First-principles data

r2SCAN run on Cd₄As₃P₅ in P2, monoclinic finished: mean As–neighbor distance (4 nearest neighbors) = 2.531 angstrom, mean P–neighbor distance (4 nearest neighbors) = 2.454 angstrom